At the r2SCAN level, AgAuCa in Imma (at the lattice parameters of CaRhAg) shows a mean distance to the nearest neighbour of 2.887 Å and a mean distance from the Au site to its 6 nearest neighbours of 2.736 Å.